Calculations on the reaction (O)2HfCl2* + H2O → (O)2HfCl(OH)* + HCl (co-reactant's ligand exchange; following O-H* + HfCl4 → O-HfCl3* + HCl and then O-H* + O-HfCl3* → (O)2HfCl2* + HCl; the grafted Hf is bonded to two O of the surface) on hydroxylated monoclinic-phase HfO2 (-111), OH site density 2.3 per nm² terminal plus 2.3 per nm² bridging (lateral cell area of 1.31 nm²) with ωB97M-V//r2SCAN+rVV10 (remark: r2SCAN+rVV10 missed its lab check on barriers; a higher saddle may lie on the way; the products lie above the transition state; the reference surface relaxed to a lower form; the saddle covers only part of the step) yield an activation barrier from the adsorbed state of 1.51 eV, a TS energy vs. separated reactants of -0.03 eV and an overall energy barrier including desorption (largest rise from any state to a later one) of 1.97 eV. With r2SCAN+rVV10, we obtain for the reaction SiH4(g) + H* → SiH3* + H2(g) (exchange with a surface group; the molecule's Si atom gives one of its own H atoms to the leaving group, and takes the surface's) at a surface Si atom on H-covered Si(001)-2×1, strained by +3.0% in its plane (lateral cell area of 2.51 nm²) (remark: not checked against measurements) an activation barrier from the adsorbed state of 2.32 eV, a TS energy vs. separated reactants of 2.11 eV, a reverse barrier from the adsorbed products of 2.28 eV and an overall energy barrier including desorption (largest rise from any state to a later one) of 2.32 eV. Calculations on the etch step (*Br)2(*O)3AlBr → the surface without it + AlBr3(g) (AlBr3 leaving; once the site has reacted with 3 HBr) on bare α-Al2O3(0001) (1.37 nm² cell) with RPBE//r2SCAN+rVV10 (remark: not checked against measurements; the products lie above the transition state; the saddle covers only part of the step) yield an activation energy Ea of 2.25 eV. With HSE06-D3(BJ)//r2SCAN+rVV10, we obtain for the etch step (*Ge)(*GeH)(*Si)SiH + H2O(g) + H2O(g) → (*Ge)(*GeH)(*Si)Si(OH) + H2(g) + H2O(g) (H2O replacing H, with a second H2O as the proton's relay) on Si0.5Ge0.5(100)-(2×1) with one H per dimer atom (Si site with initial d(Si–H) = 1.49 Å, d(Si–Si) = 2.36 Å, d(Si–Ge) = 2.40, 2.45 Å, 1.22 nm² supercell) (remark: r2SCAN+rVV10 missed its lab check on barriers; one random arrangement of the alloy) an intrinsic activation energy (relative to the adsorbed reactant) of 1.19 eV, an ETS relative to the separated reactants of 0.60 eV, a reverse barrier from the adsorbed products of 1.56 eV and an overall barrier including desorption (largest rise from any state to a later one) of 1.19 eV. With r2SCAN+rVV10, we obtain for the reaction OMe* + BuSH → SBu* + MeOH (BuSH = butanethiol) on low-cristobalite SiO2(101) carrying 4.9 surface-bound OCH3 species per nm² (slab cell with a surface area of 1.63 nm²) (remark: this method missed its lab check on barriers) an Ea from the adsorbed state of 1.89 eV and an apparent activation energy relative to the separated reactants of 1.39 eV. Calculations on the reaction NH2* + H* → NH3(g) (recombinative desorption) at two neighbouring top atoms (In-NH2 and Ga-H) on otherwise H-covered GaN(0001) (H on three top atoms in four, 1.05 nm² cell) with rev-vdW-DF2//r2SCAN+rVV10 (remark: r2SCAN+rVV10 missed its lab check on barriers; the surface rearranged as it relaxed) yield an energy barrier of 1.83 eV, a reverse barrier from the adsorbed products of 1.74 eV and an overall energy barrier including desorption (largest rise from any state to a later one) of 1.83 eV. Calculations on the ligand transfer F* + HCl → Cl* + HF, which hands Cl to a top Ga atom (originally bonded to 3 F and 2 O) on fluorinated β-Ga2O3(010) with 11.6×10¹⁴ F/cm² (A = 1.37 nm² per surface cell) with ωB97M-V//r2SCAN+rVV10 (remark: r2SCAN+rVV10 missed its lab check on barriers; a higher saddle may lie on the way; the saddle covers only a later part of the step; the saddle may be that of another motion; the surface is metastable, as it has a lower form) yield an activation barrier from the start of the path of 0.00 eV, an ETS relative to the separated reactants of -0.66 eV and an overall barrier including desorption (largest rise from any state to a later one) of 1.02 eV. Calculations on the reaction Cl* + H* → HCl(g) (recombinative desorption) at neighbouring atoms of two dimers in one row (Si-Cl and Si-H) on otherwise bare Si(001)-(2×1) with one P atom immediately beneath the site (lateral cell area of 2.36 nm²) with rev-vdW-DF2//r2SCAN+rVV10 (remark: r2SCAN+rVV10 missed its lab check on barriers; no saddle was found) yield an energy barrier of 2.63 eV. With r2SCAN+rVV10, we obtain for the reaction N-H* + SiMe(NMe2)3 → N-SiMe(NMe2)2* + HNMe2 (first ligand exchange) on β-Si3N4(0001) with mixed NH2 (6.0 per nm²) and NH (6.0 per nm²) termination (lateral cell area of 1.50 nm²) (remark: this method missed its lab check on barriers) an activation barrier from the adsorbed state of 2.07 eV, a TS energy vs. separated reactants of 1.40 eV, a reverse barrier from the adsorbed products of 2.15 eV and an overall energy barrier including desorption (largest rise from any state to a later one) of 2.07 eV. With r2SCAN+rVV10, we obtain for the reaction O-H* + RuO4 → O-RuO3(OH)* on amorphous Si2N2O with 1.7 NH2, 3.4 OH and 3.4 NH per nm² (1.18 nm² cell) (remark: this method missed its lab check on barriers; an electron probably moves on adsorption; its edge-sharing tetrahedra may be unusually reactive; one patch of a glass that a learned potential made; the slab has a lower form) an Ea from the adsorbed state of 1.09 eV. With r2SCAN+rVV10, we obtain for the reaction SiHCl3(g) → SiHCl2* + Cl* (dissociative adsorption) at the two atoms of one dimer (bare Si and bare Si) on otherwise H-covered Si(001)-2×1, with one Sn atom just under the site (2.36 nm² cell) (remark: this method missed its lab check on barriers) an activation barrier from the adsorbed state of 0.19 eV, a TS energy vs. separated reactants of -0.20 eV, an energy barrier of the reverse step of 2.22 eV and an overall reaction barrier, maximum energy rise from any state to a subsequent state of 0.19 eV. Calculations on the etch step (*Ge)3GeH + HCl(g) → (*Ge)2GeHCl + *GeH (HCl breaking the Ge-Ge back bond) on Ge(111), with one H on each top Ge atom (1.25 nm² cell) with r2SCAN+rVV10 (remark: this method missed its lab check on barriers) yield an energy barrier from the adsorbed reactants to the transition state of 1.76 eV, an ETS (relative to separated reactants) of 1.62 eV, an Ea (reverse) of 1.27 eV and an effective barrier (largest energy rise from an earlier to a later state along the pathway) of 1.76 eV. With RPBE//r2SCAN+rVV10, we obtain for the reaction Et2S → C4H9S* + H* (by C-H scission; Et2S = diethyl sulfide) on bare (0001) face of ruthenium (slab cell with a surface area of 1.01 nm²) (remark: r2SCAN+rVV10 missed its lab check on barriers) an Ea from the adsorbed state of 0.66 eV and an apparent activation energy relative to the separated reactants of -0.14 eV. Calculations on the reaction [C4H12NSi]H* + Hf(NMe2)4 → [C4H12NSi]Hf(NMe2)3* + HNMe2 (Hf(NMe2)4 = tetrakis(dimethylamido)hafnium) at a full inhibitor layer of bis(dimethylamino)dimethylsilane (bound by SiMe2(NMe2)2 + 2 H* → SiC4H13N* + C2H7N; 2.0 per nm²) on amorphous WO3 with 4.1 OH/nm² (model of the native oxide on W) (slab cell with a surface area of 1.46 nm²) with r2SCAN+rVV10 (remark: not checked against measurements; a structure isn't fully relaxed; from a constrained structure, not a true saddle; one patch of a glass that a learned potential made; the reference layer relaxed to a lower form) yield an Ea from the adsorbed state of 1.19 eV. With rev-vdW-DF2//r2SCAN+rVV10, we obtain for the etch step *WOCl2 + *Cl → WOCl3(g) (the W is an adatom, and takes Cl from the terrace) on W(110) with 0.9×10¹⁴ Cl/cm² on its terrace (A = 1.13 nm² per surface cell) (remark: not checked against measurements; a higher saddle may lie on the way) a reaction barrier of 1.06 eV and a reverse barrier from the adsorbed products of 0.11 eV. With ωB97M-V//r2SCAN+rVV10, we obtain for the reaction N2H4(g) → NH2* + NH2* (dissociative adsorption; NH2 goes to the Ga atom and NH2 to the N atom) at two top atoms that surface each other across a trough (bare Ga and bare N) on adsorbate-free GaN(10-10) (lateral cell area of 1.32 nm²) (remark: r2SCAN+rVV10 missed its lab check on barriers) an activation barrier from the adsorbed state of 2.97 eV, a TS energy vs. separated reactants of 0.86 eV and an energy barrier of the reverse step of 2.50 eV. With ωB97M-V//r2SCAN+rVV10, we obtain for the etch step *Ga + *OH + HF(g) + HF(g) → *Ga-F + HF(g) + H2O(g) (HF turning OH into H2O, with a second HF as the proton's relay) on GaAs(110), with one OH on each top Ga and one H on each top As (1.35 nm² cell) (remark: not checked against measurements; the surface is metastable, as it has a lower form) an intrinsic activation energy (relative to the adsorbed reactant) of 0.14 eV, an ETS relative to the separated reactants of -1.15 eV, a reverse barrier from the adsorbed products of 0.31 eV and an overall barrier including desorption (largest rise from any state to a later one) of 1.08 eV. Calculations on the reaction C3H8(g) → CH(CH3)2* + H* (dissociative adsorption; CH(CH3)2 goes to the Si atom and H to the C atom) at an atom of a step's edge and a top atom bonded to it (bare C and bare Si) on stepped (0001) surface of 4H-SiC (bilayer step height), all other surface sites capped by H (lateral cell area of 2.62 nm²) with r2SCAN+rVV10 (remark: this method missed its lab check on barriers) yield an activation barrier from the adsorbed state of 1.16 eV, a TS energy vs. separated reactants of 0.73 eV, an energy barrier of the reverse step of 3.45 eV and an overall reaction barrier, maximum energy rise from any state to a subsequent state of 1.16 eV. With r2SCAN+rVV10, we obtain for the reaction AcOH → OAc* + H* (by O-H scission; AcOH = acetic acid) on bare Co(0001) (0.84 nm² cell) (remark: this method missed its lab check on barriers) an Ea from the adsorbed state of 0.25 eV and an apparent activation energy relative to the separated reactants of -0.61 eV. Calculations on the ligand transfer Cl* + H(Me2amd) → Me2amd* + HCl (Me2amd = N,N'-dimethylacetamidinate), which hands Me2amd to a top Mg atom (originally bonded to 5 Cl) on MgCl2(10-14) surface (A = 1.56 nm² per surface cell) with ωB97M-V//r2SCAN+rVV10 (remark: r2SCAN+rVV10 missed its lab check on barriers; a lower path may exist; the saddle may be that of another motion) yield an intrinsic activation energy (relative to the adsorbed reactant) of 2.17 eV, an ETS relative to the separated reactants of 0.66 eV and a reverse barrier from the adsorbed products of 0.33 eV. With r2SCAN+rVV10, we obtain for the reaction HfCp(OMe)3 → C8H13HfO3* + H* (by C-H scission, with the H going to the surface's N; HfCp(OMe)3 = (cyclopentadienyl)trimethoxohafnium) on bare TiN(100) (1.16 nm² cell) (remark: this method missed its lab check on barriers; crowded by its periodic images) an Ea from the adsorbed state of 1.16 eV and an apparent activation energy relative to the separated reactants of -2.25 eV. With r2SCAN+rVV10, we obtain for the reaction Ca-O + H2O → Ca-OH + H-O of one molecule with one Ca-O bond in amorphous-phase CaMgSi2O6 (at the bond with the most stable TS found) (remark: barely checked against measurements; a learned potential made the glass; probably about 0.2 eV too low, to judge by coupled cluster on molecules; the search is unsure in glasses with a metal; the molecule may have easier ways to react) an activation barrier ΔE‡ referenced to the molecule's most stable precursor state at the bond of 0.26 eV. With RPBE//r2SCAN+rVV10, we obtain for the ligand transfer F* + SiCl4 → Cl* + SiFCl3, which hands Cl to a top Hf atom (originally bonded to 6 F) on HfF4(100) surface (A = 1.52 nm² per surface cell) (remark: r2SCAN+rVV10 missed its lab check on barriers) an intrinsic activation energy (relative to the adsorbed reactant) of 0.80 eV, an ETS relative to the separated reactants of 1.44 eV, a reverse barrier from the adsorbed products of 0.61 eV and an overall barrier including desorption (largest rise from any state to a later one) of 1.44 eV. With rev-vdW-DF2//r2SCAN+rVV10, we obtain for the reaction O-H* + O-AlMe2* → (O)2AlMe* + CH4 (later ligand exchange; following O-H* + AlMe3 → O-AlMe2* + CH4; the grafted Al is bonded to one O and one OH of the surface) on amorphous InGaZnO4 with a surface OH concentration of 6.9 per nm² (lateral cell area of 1.16 nm²) (remark: r2SCAN+rVV10 missed its lab check on barriers; one patch of a glass that a learned potential made) an energy barrier of 0.86 eV and a reverse barrier from the adsorbed products of 1.60 eV.